First-principles data

crystal  space group  system  method  result
AlMo4TiW2  R3m  75% unlike-species pairs, R3m ordering  EAM (force field)  bulk modulus 207 GPa
C10H18Br2N4S2Sn  P-1  -  HSE06+D3(BJ)  theoretical band gap 4.56 eV
BaBiCdNa  F-43m  -  B3LYP  volume 36.1 Å³/atom
ordered Mg0.4Cd0.6S  I-4m2  -  PBEsol  bulk modulus 60 GPa